Calculated properties

| Crystal | System | Theory | Remark | Initial-state Hf 4f7/2 chemical shift referenced to the substrate signal [eV] |
|---|---|---|---|---|
| clean m-HfO$_{2}$(001) | surface Hf atom (bonded to 6 O, and to Co of the adsorbate; 1.1 Å below the adsorbate-free surface's top heavy atom) beside intact adsorbed CoCp(CO)2, surface coverage 0.95 nm⁻² | r2SCAN ΔSCF on r2SCAN+rVV10 geometries | its lab check passed, but had no case like this; the surface is metastable, as it has a lower form; a bond of the surface opens; less sure for a transition metal in a compound | -0.12 |